compound	symmetry	case	functional	volume [Å³ per atom]
Mo4S3Se3Te2	Pm, #6	-2% biaxial strain parallel to (001)	PET-MAD-S 1.6+D3(BJ) (machine-learned potential)	20.1